Relaxed structures from a DFT study of interstitial O at the threading screw (c-type) dislocation in GaN (P63mc)

They can include metastable forms and reference structures, such as a clean host or a free molecule. Learned potentials proposed many of the starting structures, and made any amorphous part.

The defect in the dipole's cell (Ga336N336O, charge -2), relaxed in r2SCAN:
673
Lattice="17.5781 -19.2567 2.5678 20.6375 19.2567 -2.5087 0 0 10.3674" pbc="T T T"
N 15.397 13.288 -1.42
N 16.971 10.53 -1.348
N 23.315 10.561 -1.292
N 24.9 13.324 -1.283
N 20.142 10.551 -1.242
N 18.555 13.311 -1.204
N 21.728 13.322 -1.162
N 20.133 16.082 -0.963
N 23.302 16.09 -0.992
Ga 13.749 8.703 -0.924
Ga 26.532 8.703 -0.861
Ga 15.35 11.452 -0.816
Ga 15.342 5.953 -0.657
Ga 16.942 8.703 -0.686
Ga 23.333 8.721 -0.651
Ga 24.93 11.467 -0.719
Ga 24.93 5.97 -0.647
Ga 20.137 8.716 -0.592
Ga 18.538 11.46 -0.627
Ga 21.733 11.468 -0.594
Ga 16.939 14.215 -0.602
Ga 18.54 5.963 -0.503
Ga 21.735 5.973 -0.497
Ga 20.131 14.214 -0.471
Ga 23.325 14.218 -0.508
N 4.256 3.242 -0.25
Ga 16.947 3.215 -0.32
Ga 20.137 3.223 -0.268
Ga 23.321 3.229 -0.325
Ga 18.533 16.965 -0.271
Ga 21.713 16.965 -0.234
Ga 12.193 0.463 0.027
Ga 15.377 0.469 -0.001
Ga 18.558 0.471 0.011
Ga 21.728 0.478 0.017
Ga 24.888 0.485 -0.002
N 32.817 3.296 0.04
N 7.497 3.231 0.06
N 9.262 0.39 0.238
Ga 2.637 2.29 0.23
Ga 17.001 -2.283 0.33
Ga 23.381 -2.263 0.373
Ga 5.83 2.287 0.355
Ga 34.434 2.3 0.376
N 28.27 -3.171 0.462
Ga 13.82 -2.283 0.491
N 9.051 5.95 0.502
N 31.205 5.989 0.521
Ga 26.569 -2.223 0.586
N 10.617 8.703 0.689
Ga 24.974 -5.014 0.773
N 8.947 -3.149 0.787
N 10.736 3.216 0.81
N 29.649 8.748 0.769
N 7.431 -5.931 0.935
Ga 12.239 -5.027 0.921
Ga 10.632 -2.246 0.948
Ga 9.05 2.386 0.875
Ga 31.172 2.587 0.917
N 29.384 3.357 0.862
Ga 7.394 5.033 0.873
Ga 32.882 5.082 0.864
N 12.217 5.946 0.971
N 27.996 6.044 0.969
N 13.789 8.698 1.032
Ga 26.565 -7.78 1.07
N 31.438 -3.192 1.09
Ga 8.984 7.782 1.146
N 26.463 8.763 1.094
N 15.39 11.438 1.136
Ga 10.646 -7.781 1.161
Ga 28.153 -4.993 1.162
N 24.892 11.508 1.237
N 5.818 -3.168 1.323
N 15.364 5.923 1.3
N 24.862 5.994 1.306
N 16.96 8.688 1.268
N 23.298 8.738 1.303
N 18.552 11.465 1.326
Ga 29.739 -7.783 1.428
Ga 9.062 -4.99 1.377
N 13.791 3.14 1.442
N 26.382 3.26 1.378
Ga 10.581 5.027 1.391
Ga 29.623 5.121 1.402
N 20.131 8.711 1.361
N 21.721 11.487 1.36
N 16.979 14.222 1.352
N 23.309 14.257 1.447
Ga 7.479 -7.782 1.518
N 34.548 -3.17 1.481
Ga 29.831 -2.214 1.509
N 18.54 5.937 1.452
N 21.71 5.958 1.456
Ga 12.161 7.791 1.531
N 20.14 14.239 1.482
Ga 31.343 -5.041 1.643
N 16.956 3.17 1.636
N 23.281 3.199 1.629
Ga 28.089 7.84 1.586
Ga 13.751 10.544 1.631
N 7.166 -0.376 1.667
N 27.787 0.502 1.702
N 20.126 3.186 1.687
Ga 26.514 10.579 1.739
N 18.557 16.998 1.684
N 21.721 17.004 1.721
Ga 5.878 -5.037 1.795
N 1.054 -0.409 1.843
N 4.178 -0.392 1.806
N 33.049 -0.327 1.783
Ga 15.343 7.787 1.836
Ga 15.364 13.262 1.811
Ga 7.399 -2.257 1.896
N 36.138 -0.405 1.887
N 24.82 0.42 1.95
Ga 28.002 2.313 1.907
Ga 13.747 5.031 1.87
Ga 26.49 5.093 1.855
Ga 24.915 7.828 1.874
Ga 16.948 10.53 1.882
Ga 23.327 10.567 1.939
Ga 24.926 13.322 1.946
N 12.243 0.293 1.983
N 15.397 0.398 1.955
N 18.556 0.421 1.966
N 21.707 0.429 1.972
Ga 18.54 7.793 1.999
Ga 21.732 7.809 2.012
Ga 20.137 10.549 1.988
Ga 18.541 13.289 2.024
Ga 32.936 -2.247 2.083
O 30.275 -0.463 2.063
Ga 12.225 2.222 2.059
Ga 16.944 5.045 2.101
Ga 23.323 5.065 2.101
Ga 21.731 13.306 2.067
N 18.622 -16.017 2.249
Ga 4.254 -2.282 2.19
N 2.634 2.354 2.186
Ga 20.137 5.054 2.171
Ga 23.323 16.058 2.236
N 15.408 -16.016 2.306
N 17.002 -2.335 2.285
N 20.185 -2.328 2.263
N 23.372 -2.332 2.333
Ga 8.806 0.344 2.311
Ga 15.373 2.291 2.323
Ga 24.905 2.315 2.28
N 5.812 2.379 2.304
N 34.482 2.381 2.337
Ga 20.127 16.045 2.265
N 13.829 -2.358 2.442
Ga 18.551 2.302 2.403
Ga 21.73 2.309 2.402
N 17.011 -13.281 2.508
N 20.218 -13.282 2.512
N 18.603 -5.071 2.489
N 21.796 -5.071 2.531
N 18.611 -10.545 2.612
N 17.01 -7.807 2.638
N 20.207 -7.808 2.619
N 15.412 -5.078 2.594
N 26.588 -2.347 2.56
Ga 2.618 0.464 2.587
Ga 5.724 0.473 2.587
N 13.811 -13.252 2.665
N 23.427 -13.29 2.691
N 15.411 -10.537 2.695
N 21.815 -10.547 2.685
N 24.988 -5.063 2.727
Ga 16.989 -0.452 2.707
Ga 20.15 -0.445 2.707
Ga 23.301 -0.435 2.729
Ga 26.476 -0.392 2.693
Ga 34.585 0.475 2.653
Ga 37.695 0.461 2.654
Ga 31.624 0.621 2.687
Ga 17.017 -16.967 2.794
N 13.81 -7.811 2.81
N 23.405 -7.807 2.752
Ga 13.837 -0.457 2.76
N 8.966 2.27 2.831
N 31.279 2.506 2.811
N 7.424 5.06 2.827
N 32.868 5.148 2.819
N 25.012 -10.557 2.913
N 12.198 -10.528 2.933
N 12.229 -5.087 2.873
N 10.677 -2.419 2.908
N 26.591 -7.813 3.024
Ga 18.605 -3.201 2.983
Ga 21.784 -3.194 3.012
Ga 4.21 3.214 2.976
Ga 15.419 -14.216 3.129
Ga 18.61 -14.217 3.061
Ga 21.795 -14.219 3.148
N 10.608 -7.764 3.118
N 28.174 -5.087 3.114
Ga 15.436 -3.209 3.075
Ga 10.714 -0.534 3.115
N 9.03 7.766 3.104
Ga 17.017 -11.466 3.245
Ga 20.202 -11.464 3.243
Ga 17.023 -5.958 3.212
Ga 20.201 -5.952 3.185
Ga 24.972 -3.166 3.167
Ga 18.611 -8.71 3.262
Ga 21.793 -8.707 3.323
Ga 23.379 -5.944 3.306
N 9.009 -4.988 3.338
Ga 7.38 3.181 3.273
Ga 32.95 3.283 3.261
Ga 23.382 -11.468 3.402
Ga 13.833 -11.449 3.404
Ga 15.431 -8.712 3.354
N 29.78 -7.799 3.385
Ga 13.849 -5.973 3.396
Ga 12.299 -3.239 3.375
N 29.84 -2.541 3.437
N 10.626 4.972 3.353
N 29.629 5.101 3.353
Ga 24.967 -8.714 3.532
N 7.431 -7.746 3.476
N 12.202 7.752 3.49
N 28.062 7.818 3.546
Ga 12.235 -8.703 3.589
Ga 26.538 -5.959 3.585
N 31.414 -5.097 3.59
Ga 28.113 -3.236 3.65
N 13.789 10.526 3.587
Ga 10.642 -11.459 3.714
Ga 10.653 -5.933 3.743
Ga 8.979 5.928 3.726
N 26.485 10.575 3.695
N 5.845 -4.977 3.753
N 13.793 4.987 3.828
N 26.459 5.075 3.818
Ga 31.293 5.965 3.753
N 15.375 7.764 3.792
N 24.89 7.818 3.83
N 16.969 10.53 3.835
N 15.386 13.289 3.762
Ga 9.06 -8.69 3.927
Ga 28.146 -8.709 3.856
N 7.431 -2.17 3.856
Ga 29.779 -0.659 3.929
N 27.955 2.31 3.863
Ga 29.624 3.25 3.911
Ga 10.571 8.703 3.916
N 20.141 10.55 3.941
N 23.311 10.568 3.893
N 24.896 13.332 3.902
Ga 29.734 -5.953 4
Ga 9.079 -3.166 3.992
N 32.991 -2.264 4.025
N 12.239 2.179 4.004
Ga 10.565 3.141 4.004
N 18.552 7.779 3.953
N 21.723 7.797 3.966
Ga 29.701 8.723 3.998
N 18.556 13.303 3.978
N 21.725 13.325 4.022
N 4.26 -2.231 4.146
N 16.962 5.014 4.056
N 20.134 5.029 4.125
N 23.301 5.045 4.057
Ga 7.476 -5.929 4.162
N 24.866 2.287 4.242
Ga 12.153 5.936 4.199
Ga 28.108 5.984 4.228
N 20.125 16.082 4.221
N 23.297 16.094 4.193
Ga 31.371 -3.291 4.311
N 15.377 2.249 4.277
Ga 13.748 8.703 4.26
Ga 26.519 8.732 4.329
N 18.549 2.266 4.358
N 21.716 2.276 4.358
Ga 15.346 11.451 4.366
Ga 5.897 -3.177 4.548
N 2.661 0.504 4.539
N 5.857 0.536 4.52
Ga 15.342 5.953 4.527
Ga 24.919 5.992 4.538
Ga 16.941 8.703 4.497
Ga 23.327 8.73 4.535
Ga 24.924 11.478 4.468
N 31.376 0.417 4.619
N 34.548 0.499 4.604
N 37.704 0.499 4.607
Ga 26.495 3.266 4.606
Ga 20.135 8.716 4.592
Ga 18.537 11.456 4.557
Ga 21.73 11.471 4.591
Ga 16.939 14.198 4.581
Ga 34.519 -3.227 4.697
N 13.77 -0.507 4.716
N 16.966 -0.489 4.661
N 20.143 -0.483 4.662
N 23.298 -0.482 4.684
N 26.402 -0.481 4.67
Ga 13.74 3.203 4.665
Ga 18.54 5.964 4.681
Ga 21.733 5.976 4.687
Ga 20.127 14.213 4.713
Ga 23.321 14.222 4.677
N 17.031 -16.907 4.752
Ga 28.039 0.516 4.813
N 18.588 -3.226 4.938
Ga 7.509 -0.405 4.908
N 4.261 3.243 4.933
Ga 16.949 3.215 4.864
Ga 20.141 3.224 4.916
Ga 23.325 3.238 4.854
Ga 18.517 16.956 4.915
N 18.615 -14.166 5.015
N 15.385 -3.23 5.031
N 21.788 -3.225 4.969
Ga 32.947 -0.515 5.029
Ga 4.266 -0.45 5.042
Ga 21.705 16.966 4.952
N 15.42 -14.156 5.085
N 21.806 -14.165 5.101
N 20.203 -5.963 5.139
N 24.998 -3.221 5.131
Ga 1.071 -0.46 5.077
Ga 36.111 -0.47 5.127
N 10.464 -0.404 5.094
N 17.012 -11.43 5.198
N 20.211 -11.434 5.196
N 18.608 -8.698 5.216
N 17.001 -5.962 5.166
Ga 12.194 0.464 5.212
Ga 15.379 0.47 5.184
Ga 18.561 0.473 5.197
Ga 21.733 0.483 5.206
Ga 24.889 0.511 5.166
N 7.5 3.231 5.244
N 32.903 3.262 5.182
N 15.407 -8.691 5.308
N 21.81 -8.704 5.277
N 23.408 -5.966 5.262
N 12.163 -3.204 5.338
N 23.409 -11.45 5.356
N 13.815 -11.412 5.359
N 13.793 -5.958 5.353
N 9.263 0.391 5.424
Ga 2.645 2.29 5.415
Ga 15.446 -16.038 5.529
Ga 18.617 -16.042 5.477
N 12.199 -8.69 5.546
N 25.007 -8.724 5.488
N 26.6 -5.973 5.545
Ga 17.002 -2.281 5.514
Ga 20.188 -2.276 5.492
Ga 5.834 2.287 5.539
N 28.207 -3.207 5.614
Ga 23.374 -2.26 5.56
Ga 34.501 2.274 5.567
Ga 17.022 -13.291 5.737
Ga 20.2 -13.291 5.742
N 10.61 -11.44 5.673
N 10.589 -5.93 5.702
Ga 18.607 -5.03 5.72
Ga 13.821 -2.281 5.675
Ga 31.342 2.229 5.746
N 9.052 5.949 5.685
N 31.247 5.957 5.71
Ga 18.611 -10.538 5.842
N 28.193 -8.73 5.814
Ga 20.203 -7.783 5.85
Ga 15.423 -5.035 5.824
Ga 21.793 -5.025 5.761
Ga 26.551 -2.216 5.764
N 29.634 3.189 5.849
Ga 13.85 -13.269 5.901
Ga 23.379 -13.3 5.918
Ga 15.431 -10.533 5.929
Ga 21.794 -10.539 5.915
N 9.019 -8.689 5.884
Ga 17.019 -7.784 5.87
N 10.618 8.7 5.873
Ga 13.832 -7.787 6.041
Ga 23.387 -7.782 5.981
N 29.784 -5.958 5.96
Ga 24.973 -5.008 5.955
N 8.947 -3.144 5.971
N 10.738 3.216 5.995
N 29.663 8.725 5.954
Ga 24.976 -10.553 6.141
N 7.429 -5.921 6.119
Ga 12.241 -5.022 6.105
Ga 10.633 -2.243 6.132
Ga 9.052 2.386 6.06
Ga 7.395 5.033 6.057
Ga 32.893 5.018 6.068
Ga 12.238 -10.536 6.163
N 31.401 -3.191 6.242
N 12.22 5.945 6.155
N 28.093 5.944 6.183
N 13.791 8.694 6.215
Ga 10.649 -7.768 6.346
Ga 26.559 -7.786 6.253
Ga 28.129 -5.011 6.341
Ga 8.984 7.781 6.33
N 26.494 8.723 6.284
N 15.396 11.429 6.319
N 24.904 11.494 6.423
N 5.816 -3.164 6.507
N 15.369 5.92 6.484
N 24.908 5.952 6.493
N 16.965 8.683 6.452
N 20.139 8.705 6.546
N 23.316 8.72 6.489
N 18.557 11.461 6.511
N 21.728 11.48 6.544
N 16.985 14.22 6.537
Ga 29.736 -7.785 6.61
Ga 9.062 -4.985 6.561
Ga 29.703 -2.285 6.605
N 13.796 3.139 6.627
N 26.509 3.165 6.556
Ga 29.737 4.948 6.584
Ga 10.582 5.027 6.575
N 18.549 5.932 6.636
N 21.729 5.946 6.642
N 23.314 14.252 6.632
Ga 7.477 -7.77 6.704
N 34.543 -3.196 6.655
Ga 12.162 7.789 6.715
N 20.143 14.239 6.667
Ga 31.326 -5.036 6.824
N 28.237 0.336 6.803
N 16.966 3.167 6.821
N 23.333 3.18 6.812
Ga 28.124 7.778 6.773
Ga 13.755 10.538 6.815
N 7.165 -0.373 6.853
N 20.147 3.179 6.872
Ga 26.526 10.554 6.922
N 18.552 17.002 6.87
N 21.72 17.004 6.906
Ga 5.876 -5.032 6.98
N 1.038 -0.409 7.031
N 4.172 -0.391 6.991
N 32.95 -0.448 6.973
Ga 26.54 5.033 7.044
Ga 15.346 7.784 7.02
Ga 15.375 13.25 6.995
Ga 7.398 -2.254 7.081
N 29.501 -0.373 7.149
N 36.093 -0.415 7.081
N 15.406 0.397 7.139
N 24.972 0.405 7.127
Ga 28.171 2.275 7.058
Ga 13.75 5.03 7.054
Ga 24.935 7.8 7.059
Ga 16.953 10.524 7.066
Ga 23.335 10.556 7.123
Ga 24.93 13.313 7.13
N 12.247 0.291 7.167
N 18.578 0.42 7.151
N 21.764 0.424 7.16
Ga 12.229 2.221 7.244
Ga 18.546 7.789 7.184
Ga 21.741 7.8 7.197
Ga 20.142 10.545 7.172
Ga 18.545 13.288 7.209
Ga 32.917 -2.332 7.274
Ga 16.949 5.043 7.286
Ga 23.345 5.05 7.288
Ga 21.734 13.303 7.251
N 18.635 -16.014 7.431
Ga 4.25 -2.28 7.375
N 20.198 -2.326 7.447
N 2.633 2.353 7.37
Ga 20.148 5.049 7.356
Ga 20.125 16.048 7.449
Ga 23.323 16.057 7.42
N 15.441 -16.013 7.482
N 17.008 -2.335 7.469
N 23.402 -2.328 7.517
Ga 8.806 0.345 7.497
Ga 15.379 2.29 7.508
Ga 24.959 2.301 7.485
N 34.493 2.342 7.518
N 5.812 2.38 7.488
N 13.832 -2.36 7.626
Ga 18.563 2.301 7.588
Ga 21.758 2.307 7.589
N 17.017 -13.279 7.692
N 20.222 -13.28 7.696
N 18.607 -5.069 7.674
N 21.802 -5.064 7.715
N 26.64 -2.363 7.737
Ga 31.343 0.41 7.65
N 31.385 2.264 7.655
N 18.613 -10.543 7.796
N 17.01 -7.808 7.823
N 20.209 -7.805 7.803
N 15.413 -5.078 7.778
Ga 34.486 0.442 7.827
Ga 2.607 0.463 7.771
Ga 5.72 0.474 7.772
Ga 37.664 0.457 7.836
N 13.813 -13.273 7.856
N 23.428 -13.29 7.875
N 15.41 -10.542 7.882
N 21.816 -10.545 7.869
N 23.407 -7.804 7.935
N 24.998 -5.058 7.91
Ga 13.842 -0.458 7.944
Ga 17.001 -0.451 7.89
Ga 20.181 -0.444 7.891
Ga 23.38 -0.432 7.913
Ga 26.599 -0.425 7.931
Ga 17.038 -16.968 7.981
N 13.81 -7.814 7.995
N 8.966 2.271 8.015
N 32.854 5.049 8.019
N 7.424 5.061 8.011
N 25.012 -10.558 8.097
N 12.201 -10.537 8.119
N 12.229 -5.09 8.058
N 10.678 -2.421 8.092
Ga 18.615 -14.217 8.246
N 26.59 -7.82 8.208
Ga 18.613 -3.198 8.167
Ga 21.802 -3.186 8.197
Ga 4.208 3.214 8.16
Ga 15.43 -14.221 8.317
Ga 21.797 -14.219 8.332
N 10.609 -7.772 8.303
N 28.175 -5.116 8.301
Ga 15.44 -3.209 8.259
Ga 10.716 -0.535 8.298
N 9.03 7.767 8.288
Ga 17.019 -11.466 8.43
Ga 20.203 -11.462 8.427
Ga 18.613 -8.708 8.447
Ga 17.025 -5.957 8.396
Ga 20.205 -5.948 8.368
Ga 25.003 -3.16 8.361
Ga 32.848 3.142 8.415
Ga 15.43 -8.716 8.539
Ga 21.794 -8.704 8.507
Ga 23.385 -5.939 8.489
N 9.01 -4.992 8.522
N 29.897 -2.65 8.516
Ga 7.38 3.181 8.457
N 10.626 4.973 8.537
Ga 13.832 -11.466 8.59
Ga 23.382 -11.468 8.586
N 29.784 -7.81 8.567
Ga 13.85 -5.975 8.581
Ga 12.3 -3.241 8.559
N 29.654 4.869 8.551
Ga 24.966 -8.717 8.717
N 7.436 -7.757 8.661
N 12.203 7.753 8.674
N 28.078 7.756 8.726
Ga 12.236 -8.712 8.775
Ga 26.535 -5.969 8.776
N 31.428 -5.116 8.775
N 13.792 10.527 8.772
Ga 10.651 -11.49 8.904
Ga 10.653 -5.939 8.927
N 5.848 -4.982 8.938
Ga 28.152 -3.282 8.853
Ga 8.979 5.929 8.91
Ga 31.259 5.877 8.926
N 26.493 10.552 8.877
Ga 28.147 -8.712 9.04
N 7.431 -2.172 9.04
N 27.896 2.161 9.004
N 13.793 4.987 9.011
N 26.458 5.019 8.993
N 15.375 7.764 8.976
N 24.897 7.797 9.011
Ga 9.064 -8.708 9.111
Ga 29.591 -0.883 9.137
N 18.553 7.779 9.136
N 21.725 7.794 9.15
Ga 10.572 8.705 9.1
Ga 29.746 -5.969 9.185
Ga 9.079 -3.169 9.176
N 32.989 -2.28 9.227
N 12.238 2.179 9.188
Ga 10.564 3.141 9.187
N 16.962 5.014 9.24
N 23.301 5.035 9.24
Ga 29.701 8.694 9.179
Ga 7.478 -5.937 9.346
N 4.26 -2.233 9.33
Ga 29.649 2.9 9.281
N 20.134 5.028 9.309
N 24.849 2.26 9.431
Ga 12.153 5.936 9.382
Ga 28.134 5.891 9.383
Ga 31.385 -3.315 9.516
N 15.375 2.248 9.461
N 18.546 2.266 9.541
N 21.709 2.272 9.54
N 31.217 0.142 9.575
Ga 5.897 -3.18 9.732
N 2.654 0.504 9.722
N 5.854 0.536 9.703
N 16.963 -0.491 9.844
N 20.137 -0.486 9.842
N 26.363 -0.545 9.845
N 34.493 0.51 9.778
N 37.683 0.5 9.789
Ga 13.739 3.203 9.849
Ga 26.504 3.209 9.797
N 17.031 -16.913 9.936
Ga 34.52 -3.227 9.892
N 13.768 -0.508 9.9
N 23.286 -0.49 9.856
N 18.588 -3.228 10.121
Ga 7.507 -0.406 10.091
N 18.613 -14.17 10.2
N 15.384 -3.233 10.215
N 21.79 -3.228 10.152
Ga 32.888 -0.487 10.197
Ga 4.261 -0.45 10.224
Ga 28.062 0.419 10.243
N 30.514 1.257 10.158
N 15.417 -14.176 10.271
N 21.806 -14.165 10.285
N 16.999 -5.966 10.35
N 20.203 -5.965 10.322
N 25.006 -3.234 10.32
Ga 1.058 -0.457 10.256
Ga 36.078 -0.456 10.298
N 10.463 -0.405 10.277
N 17.008 -11.437 10.383
N 20.209 -11.436 10.38
N 18.606 -8.701 10.399
N 23.409 -5.97 10.445
N 13.804 -11.445 10.543
N 23.409 -11.449 10.54
N 15.402 -8.703 10.492
N 21.81 -8.706 10.461
N 13.791 -5.966 10.537
N 12.163 -3.208 10.522
Ga 15.43 -16.061 10.714
Ga 18.612 -16.047 10.661
N 12.194 -8.712 10.732
N 25.01 -8.721 10.673
N 26.612 -5.964 10.735
Ga 20.189 -2.278 10.674
Ga 17.014 -13.3 10.921
Ga 20.197 -13.293 10.925
N 10.602 -11.498 10.86
N 10.588 -5.939 10.886
Ga 18.606 -5.033 10.903
Ga 21.793 -5.027 10.944
Ga 18.607 -10.542 11.026
N 28.197 -8.729 10.998
Ga 20.201 -7.785 11.033
Ga 15.42 -5.039 11.008
Ga 13.824 -13.314 11.076
Ga 23.378 -13.3 11.102
Ga 15.419 -10.549 11.109
Ga 21.792 -10.54 11.098
N 9.02 -8.712 11.067
Ga 17.015 -7.79 11.053
N 29.798 -5.957 11.144
Ga 13.826 -7.798 11.224
Ga 23.386 -7.783 11.165
Ga 12.226 -10.567 11.343
Ga 24.977 -10.551 11.325
